At the HSE06 at r2SCAN's lattice level, a defect pair of boron on the magnesium site and nitrogen on the oxygen site in periclase (magnesium oxide) (charge 0, Cs symmetry, local vibrational mode: the highest of 4, shared by the defect's B and N) (remark: its lab check passed, but had no case like this) shows a harmonic wavenumber of 1241 cm⁻¹.

According to r2SCAN+rVV10, the (001) surface of anatase TiO$_2$, initially clean, following adsorption of 10.9 HCl nm⁻² (1.28 nm² slab cell) (remark: a rebuilt layer, which a real surface needn't reach; the starting surface has a lower form) has a valence band maximum of the slab's upper half relative to vacuum of -8.12 eV and a lowest empty level of the top half of the slab, measured from vacuum of -5.71 eV.

According to optB88-vdW//rev-vdW-DF2, CH$_2$OH* dissociation to CH$_2$* + OH* on NiAl(100)-Al (remark: the same calculation in rev-vdW-DF2 missed its lab check) has a transition-state energy relative to the adsorbed reactant of 0.45 eV.

According to RPBE//rev-vdW-DF2, OH on Cp-precovered Rh(211) (1.7 Cp/nm²) (slab cell with a surface area of 1.78 nm²) (remark: the same calculation in rev-vdW-DF2 missed its lab check on clean surfaces; the search may have missed a lower arrangement of the layer; the clean surface's cell may differ in width) has a ΔΔE_ads vs. clean surface (positive = weaker binding) of 0.05 eV.

At the rev-vdW-DF2//r2SCAN+rVV10 level, the reaction SnCl4(g) → SnCl3* + Cl* (dissociative adsorption; SnCl3 goes to the Sn atom and Cl to the Ge atom) at neighbouring atoms of two dimers in one row (bare Ge and bare Sn) on H/Ge(001)-(2×1), H-covered everywhere but the reaction site (in-plane supercell area 2.56 nm²) (remark: not checked against measurements) shows an energy of reaction, from isolated reactants to product of -2.21 eV.

According to ωB97M-V//ωB97X-D3(BJ), the reactant complex of the gas-phase abstraction Ru(CH2CHCH2)2(cod) + H → Ru(cyclo[CH2CH2CHCHCH2CHCHCH])(CH2CHCH2)2 + H2 (doublet; cod: 1,5-cyclooctadiene) (remark: not checked against measurements) has an enthalpy minus the summed enthalpies of the isolated reactants, all at 298 K of -61.9 kJ mol⁻¹.

At the rev-vdW-DF2 level, a bilayer of GaSe-type Ga2SeTe (Se-Ga-Ga-Te from the bottom) in AbbA CbbC stacking (stacking order: bottom → top, anions: uppercase) (remark: not checked against measurements) shows an electrostatic potential step Δφ across the slab (vacuum above minus below) of 644.9 mV, an interlayer shear phonon frequency with the layers treated as rigid of 13.9 cm⁻¹ and a rigid-layer breathing mode frequency of 22.1 cm⁻¹.

At the r2SCAN+rVV10 level, the reaction H2O(g) → O(surface) + H2(g) on initially bare Ag(100), after adsorbing 12.0 O per nm² (1.33 nm² cell) (remark: this method missed its lab check; a rebuilt layer, which a real surface needn't reach) shows a mean reaction energy between zero coverage and this coverage of 1.86 eV.

According to rev-vdW-DF2, atomic fluorine incorporated interstitially in tetragonal MoSi$_2$ just below its Si-terminated (112) facet (F coverage 9.7 atoms/nm² (8 per cell), most weakly bound atom at its most stable subsurface site within 2.15 Å of the surface, the rest staying adsorbed) has a F local vibrational mode (LVM) frequency, lowest of three, host frozen of 245 cm⁻¹, a F vib. freq. (fixed host, 2nd highest of 3 modes) of 320 cm⁻¹ and a vibrational wavenumber of F in the frozen host (highest of its three modes) of 468 cm⁻¹.

According to r2SCAN+rVV10 + harmonic transition-state theory on rescaled rev-vdW-DF2 geometries and vibrations, inward diffusion of O at the Si/Ti-terminated TiSi(210) surface (axes b < c < a, the most weakly bound atom of an adsorbed layer of 10.3 O atoms/nm² (10 per cell), with the others left on the surface, from its most stable site on the surface to that up to 2.15 Å deep) (remark: not checked against measurements) has a log₁₀ rate constant (s⁻¹) at 200 °C of 4.2, a log₁₀ rate constant (s⁻¹) at 300 °C of 5.8 and a log₁₀ rate constant (s⁻¹) at 400 °C of 6.8.

At the r2SCAN level, diffusion of the pair of substitutional Mo and a vacancy on Si sites along the Σ11 (113)[1-10] symmetric tilt grain boundary in fluorite NiSi2 (remark: not checked against measurements) shows an E$_m$ along [1$\bar{1}$0] of 2.21 eV and an E$_m$ along [33$\bar{2}$] of 2.79 eV.

At the r2SCAN+rVV10 with spin–orbit coupling level, an adatom of Hf on free-standing monolayer 1T-SnS2 (remark: depends on the cell's size; at one charge the adatom has sunk in, nearly as a split interstitial; the same atoms are lower as another defect; such values missed their lab check) shows a (0/−) charge transition level above the VBM of 2.23 eV, a (0/−) charge transition level below the CBM of -0.27 eV and a (0/-1) transition level referenced to vacuum of -4.88 eV.

At the rev-vdW-DF2 level, the band of the antisymmetric Ge-H stretch of GeH3 bonded to Ge (2 modes per cell) at the reacting site after the step Ge2H6(g) → Ge2H5* + H* (at the two atoms of one dimer (bare Ge and bare Ge)) on Si(001)-(2×1) slab with the remaining surface sites passivated by hydrogen (2.4 nm² per periodic cell) (remark: not checked against measurements; the product may have lower forms) shows an IR intensity per cell from the dynamic dipole normal to the surface of 78 km/mol.

At the LDA level, gallium and vanadium co-doped ZrO$_2$, monoclinic P21/c polymorph, 3.12% and 3.12% of cation sites respectively (fully relaxed Zr$_{30}$GaVO$_{64}$ supercell, one special quasi-random structure) (remark: not checked against measurements) shows a direction-averaged optical permittivity of 5.45.

According to r2SCAN+rVV10, an N atom (bonded to 2 C and Zr, and to Ir of the surface; one of 2 alike) of intact adsorbed Zr(NEtMe)4 on clean Ir(111) (areal coverage of 0.63 per square nanometer) has a bonded N–C distance of 1.47 Å, a bonded N–Zr distance of 2.42 Å, a d(N–Ir_surf) of 2.13 Å and a height along the surface normal, measured from the adsorbate-free slab's topmost heavy atom of 2.3 Å.

At the LAK on r2SCAN geometries level, an In atom (neighbours O at 2.03, 2.05, 2.22, 2.26, 2.27 and 2.60 Å; nearest metal Zn at 3.13 Å; 4.59 Å from the defect) at an O vacancy holding one H (charge 0; as H on metal; the missing O was bonded to 2 In and 1 Ga; nearest metals In at 1.7 Å, In at 2.1 Å, Ga at 2.9 Å, Zn at 3.0 Å and Ga at 3.1 Å) in amorphous InGaZnO4 of low density (5.53 g/cm³) (remark: a learned potential made the glass; it may ionize in a larger cell; this form is never the stable one in HSE06) shows a s contribution to the local spin moment in the PAW sphere of 0.002 electrons, a n$_p$↑ − n$_p$↓ within the atomic PAW sphere of 0.000 electrons and an atomic d spin population ρ$_d$ within the PAW radius of 0.000 electrons.

At the HSE06 ΔSCF on r2SCAN+rVV10 geometries level, a surface O atom (bonded to H and 3 La; 0.5 Å above the adsorbate-free surface's top heavy atom) beside reacted EtSH (split into C2H5S (on La) and H (on O)) on bare hexagonal La2O3(0001) (coverage 0.83 per nm²) (remark: its lab check passed, but had no case like this; the substrate's O line converged slowly; other products may be lower; a little less sure, as it converged slowly) shows an oxygen 1s core-electron binding energy shift (ΔCEBE) from the same level in the substrate of 3.00 eV.

At the HSE06 on r2SCAN geometries level, an O atom (bonded to 1 Ga and 3 Zn; 3.63 Å from the defect) at interstitial H (charge -1; as H on metal; nearest metals Zn at 1.6 Å, Zn at 1.7 Å, In at 3.1 Å, In at 3.4 Å and Zn at 3.4 Å) in amorphous indium gallium zinc oxide with an atomic ratio of In:Ga:Zn = 5:1:6 (remark: such values missed their lab check; a learned potential made the glass; usually not the lowest form at this charge; includes a lasting rearrangement of the glass) shows a ¹⁷O quadrupolar coupling constant C_Q of -2.88 MHz.

At the ωB97M-V/SMD//B3LYP-D4 level, HF-induced splitting of Si(OH)$_2$F-OSi(OH)$_3$ (SiO$_2$ model cluster) at its Si–O bond under aqueous conditions (with 2 extra explicit water molecules and 1 M etchant, via an associative route) (remark: this method missed its lab check; the change with temperature is unreliable) shows a ΔG‡(80 °C, largest rise from reactants or any earlier minimum) of 53.6 kJ mol⁻¹ and a log10 of the pseudo-first-order Eyring rate constant per bond in s⁻¹ at 80 °C and 1 mol/L etchant of 4.9.

According to HSE06-D3(BJ)//r2SCAN+rVV10, the reaction O-SiH3* + OH → O-SiH2* + H2O (hydrogen abstraction by a radical; following O-H* + SiH3(NiPr2) → O-SiH3* + HNiPr2; the grafted Si is bonded to one O of the surface) on α-cristobalite SiO$_2$(101) slab with 4.9 single Si–OH groups per square nanometer of surface (A$_{cell}$ = 1.63 nm²) (remark: not checked against measurements) has an overall reaction energy ΔE (isolated reactants → isolated products) of -1.24 eV, a reaction energy from isolated reactants to adsorbed products (before desorption) of -1.85 eV and an energy of desorption of the volatile reaction product of 0.61 eV.

At the HSE06 (partly with r2SCAN force constants) + T-matrix and Boltzmann transport level, bismuth on the gallium site in wurtzite gallium nitride [P6$_3$mc] (+2 charge state, 1 × 10²⁰ defects per cm³, excluding scattering by free carriers, isotropic average) (remark: the same calculation in r2SCAN missed its lab check on dopants that give free carriers; the defect's scattering is probably a little low; from a small supercell, whose images affect the defect strongly) shows a phonon thermal conductivity degradation (T = 300 K) of 61 % and an excess thermal resistivity at 300 K of 6.6 m K/kW.

At the HSE06 level, interstitial O atom in the vicinity of the a-HfO$_2$/a-In$_2$O$_3$ interface (distance to interface 2 = 0.3 Å, in a-HfO$_2$, local coordination 1 Hf + 2 O at q = +2, 3 Hf at q = -2) (remark: one site in one model; a metastable level; includes a wider rearrangement of the stack; not converged with the cell's size; its depth differs with its charge; this method missed its lab check) shows an ε$_{vert}$(-1→-2) − E$_{VBM}$(a-In$_2$O$_3$) of 3.12 eV, a reorganisation energy released in charge state -2 after vertical charge transition from -1 of 1.67 eV and a configuration-coordinate difference ΔQ between the -1 and -2 charge states of 5.6 amu^½ Å.

At the LAK on r2SCAN geometries level, an O atom (neighbours Ga at 1.78 Å (which has 4 O), Zn at 1.96 Å (3 O), In at 2.12 Å (5 O); 2.52 Å from the defect) at an O vacancy with one H 2.4 Å away (charge -1; as H on metal; the missing O was bonded to 2 In, 1 Ga and 1 Zn; the metals nearest to the vacant site are In at 1.7 Å, Ga at 1.9 Å, Zn at 2.3 Å, In at 2.6 Å and Zn at 3.4 Å) in amorphous indium gallium zinc oxide with an atomic ratio of In:Ga:Zn = 1:3:6 (remark: such values missed their lab check; a learned potential made the glass; it may ionize in a larger cell; metals trap two of the electrons, and in HSE06 such forms are almost never as stable as charge +1) shows a ¹⁷O quadrupolar coupling constant C_Q of 4.61 MHz and an electric field gradient asymmetry parameter of 0.67.

According to optB88-vdW//rev-vdW-DF2, the formation of adsorbed Cp and SiI from adsorbed cyclo[CH(SiI)CHCHCHCH] on silicon-terminated C49-TiSi$_2$(021) (axis convention a < c < b) (remark: not checked against measurements) has a reaction energy with each species adsorbed separately of -0.01 eV.